- rhombohedral LiYTe₂ (R-3m, rhombohedral): PET-MAD-S 1.6 (machine-learned potential) formation energy -1.55 eV per atom
- AlSiS3 (C2/m): PET-MAD-S 1.6+D3(BJ) (machine-learned potential) (remark: doubtful: it relaxed to a cell whose proportions differ from the given one's by over 8%) formation energy -0.91 eV per atom
- Na4AuCl3 (Pm-3m): AM05 formation energy -1.28 eV per atom
- trigonal BaInGe (P3m1, trigonal): BLYP (remark: doubtful: it includes the strain energy of another functional's geometry) formation energy -0.48 eV per atom
- YLuPdZnO6 (R3): DFT-PBEsol formation energy -2.19 eV per atom
- tetragonal Sc₂ZrGa (P4/mmm, tetragonal): r2SCAN+SOC formation energy -0.36 eV per atom
- tetragonal YScO₂H₂ (P-4m2, tetragonal): hybrid DFT (HSE06) (remark: doubtful: it includes the strain energy of another functional's geometry) formation energy -2.35 eV per atom
- rhombohedral RaCaSe₂ (R-3m, rhombohedral): PET-MAD-S 1.6 (machine-learned potential) formation energy -2.19 eV per atom
- rhombohedral Cd₅Be₃Se₄Te₄ (R3m, rhombohedral): DFT (r2SCAN) formation energy -0.54 eV per atom
- Ta3VPt4Al4 (P-43m): BEEF-vdW formation energy -0.54 eV per atom
- monoclinic ZrTiSe₂Te₂ (P2/m, monoclinic): HSE06+D3(BJ) formation energy -1.15 eV per atom
- cubic AuSn (Fm-3m, cubic): DFT-PBEsol formation energy -0.14 eV per atom; vs experiment: AuSn (hexagonal, P63/mmc): formation enthalpy -30.5 kJ/mol, or -0.158 eV/atom (298 K)
- tetragonal Cu₈Co (I4/mmm, tetragonal): PET-OMat-S (machine-learned potential) formation energy 0.07 eV per atom
- trigonal RbKZn₂As₂ (P-3m1, trigonal): PET-OMAD-S (machine-learned potential) formation energy -0.44 eV per atom
- tetragonal ScInAl₂N₄ (I-4, tetragonal): DFT (LDA) formation energy -1.32 eV per atom
- hexagonal HfCuGe (P6₃/mmc, hexagonal): r2SCAN+SOC formation energy -0.47 eV per atom